First-principles data

Q: What does GGA-PBEsol give for the band of the B-O stretch of O bonded to B and Si (one mode per cell) at the reacting site after the step O-SiMe3* + BCl3 → O-BCl2* + SiMe3Cl (earlier: SiMe3(NMe2) binds at O-H and loses NMe2 as HNMe2) on (101) surface of α-cristobalite SiO2 with 4.9 Q³ silanols/nm² (simulation cell of 1.6 nm²) (remark: not checked against measurements; the product may have lower forms)?
A: The surface-normal component of the infrared intensity per cell is 380 km/mol.

Q: What does rev-vdW-DF2 give for the band of the Ru-C stretch of CH bonded to two C and Ru (2 modes per cell) at the reacting site after the step N-H* + RuCp2 → N-Ru(C5H5)* + CpH on β-Si3N4(0001) with 6.0 NH2/nm² and 6.0 NH/nm² (simulation cell of 1.5 nm²) (remark: not checked against measurements; the product may have lower forms; less sure, as it couples to atoms that were held)?
A: The surface-normal component of the infrared intensity per cell is 5.5 km/mol.

Task: estimate the GGA-PBEsol result for the band of the C-C stretch of CH bonded to two C and Ru (the lower in wavenumber of 2 such; one mode per cell) at the reacting site after the step RuCp2 → Ru(C5H5)* + C5H5* on bare rhodium (111) substrate (simulation cell of 1.0 nm²) (remark: not checked against measurements; the product may have lower forms).
Answer: surface-normal component of the infrared intensity per cell 5.4 km/mol

Task: estimate the r²SCAN+rVV10 result for the band of the C-H stretch of CH bonded to two C and Ru (the higher in wavenumber of 2 such; one mode per cell) at the reacting site after the step Ru(chd)(CO)3 → Ru(chd)(CO)2* + CO (chd = 1,3-cyclohexadiene) on hydroxylated α-Al2O3(0001) surface with 15.3 bridging OH groups per nm² (simulation cell of 1.4 nm²) (remark: not checked against measurements; the product may have lower forms).
Answer: surface-normal component of the infrared intensity per cell 0.5 km/mol

Q: What does rev-vdW-DF2 give for the band of the Si-O stretch of O bonded to Mo and Si (mixed with the Mo-O stretch of O bonded to Mo and Si; motion of the slab's own bonds; one mode per cell) at the reacting site after the step O-H* + MoO2Cl2 → O-MoO2Cl* + HCl on OH-modified Si(111) with one Si–OH bond at every surface Si atom (simulation cell of 1.2 nm²) (remark: not checked against measurements; an idealized termination; the product may have lower forms)?
A: The surface-normal component of the infrared intensity per cell is 1.9 km/mol.

Q: What does rev-vdW-DF2 give for the band of the O-C stretch of CH bonded to two C and O (mixed with the C-C stretch of CH3 bonded to C; one mode per cell) at the reacting site after the step O-AlMe(OiPr)* + H2O → O-Al(OH)(OiPr)* + CH4 (earlier: AlMe2(OiPr) monomer binds at O-H and loses Me as CH4) on amorphous InGaZnO4 slab bearing 6.9 OH per square nanometer of surface (simulation cell of 1.2 nm²) (remark: not checked against measurements; one small patch, and a learned potential made the glass; the product may have lower forms)?
A: The surface-normal component of the infrared intensity per cell is 22 km/mol.

Task: estimate the GGA-PBEsol result for the band of the wag of H bonded to Mo and Si (one mode per cell) at the reacting site after the step SiH3* → SiH2* + H* (earlier: SiH4 dissociates at its bond to H) on bare molybdenum (110) substrate (simulation cell of 1.1 nm²) (remark: not checked against measurements; the product may have lower forms).
Answer: surface-normal component of the infrared intensity per cell 0.0 km/mol

Q: What does GGA-PBEsol give for the band of the antisymmetric Si-Cl stretch of Cl bonded to Hf and Si (one mode per cell) at the reacting site after the step O-H* + Si(nPr)Cl3 → O-Si(nPr)Cl2* + HCl on hydroxylated m-HfO2(-111) surface (OH coverage: 2.3 nm⁻² terminal, 2.3 nm⁻² bridging) (simulation cell of 1.3 nm²) (remark: not checked against measurements; the product may have lower forms)?
A: The surface-normal component of the infrared intensity per cell is 3.8 km/mol.

Q: What does rev-vdW-DF2 give for the band of the Mo-Cl stretch of Cl bonded to Mo (one mode per cell) at the reacting site after the step MoO2Cl2 → MoOCl2* + O* on bare cobalt (0001) substrate (simulation cell of 0.8 nm²) (remark: not checked against measurements; the product may have lower forms)?
A: The surface-normal component of the infrared intensity per cell is 21 km/mol.

Q: What does rev-vdW-DF2 give for the band of the bend of CH bonded to two C and Ru (the 5th highest in wavenumber of 6 such; 2 modes per cell) at the reacting site after the step RuCp2 → Ru(C5H5)* + C5H5* on bare iridium (111) substrate (simulation cell of 1.0 nm²) (remark: not checked against measurements; the product may have lower forms)?
A: The surface-normal component of the infrared intensity per cell is 0.1 km/mol.

Task: estimate the rev-vdW-DF2 result for the band of the bend of OH bonded to two Zr (mixed with the antisymmetric Zr-O stretch of OH bonded to two Zr; the 4th highest in wavenumber of 4 such; one mode per cell) at the reacting site after the step O-H* + HfCl4 → O-HfCl3* + HCl on hydroxylated monoclinic ZrO2(001) (bridging OH density 7.5 nm⁻²) (simulation cell of 1.1 nm²) (remark: not checked against measurements; the product may have lower forms; less sure, as it couples to atoms that were held).
Answer: surface-normal component of the infrared intensity per cell 2.4 km/mol

Q: What does r²SCAN+rVV10 give for the band of the antisymmetric C-H stretch of CH3 bonded to N (2 modes per cell) at the reacting site after the step SiMe3(NMe2) → SiMe3* + NMe2* on clean InAs(110) (simulation cell of 1.6 nm²) (remark: not checked against measurements; the product may have lower forms)?
A: The surface-normal component of the infrared intensity per cell is 7.2 km/mol.

Q: What does r²SCAN+rVV10 give for the band of the antisymmetric Ga-N stretch of NH bonded to three Ga (11 modes per cell) on GaN(10-10), with one F on each top Ga and one H on each top N (simulation cell of 1.0 nm²) (remark: not checked against measurements; less sure, as it couples to atoms that were held)?
A: The surface-normal component of the infrared intensity per cell is 0.7 km/mol.